DFT results

Crystal; Symmetry; Functional; Mean interlayer spacing ⟨d⟩ [Å]
Hf2TiS6; C2/m; r²SCAN+D3(BJ); 5.804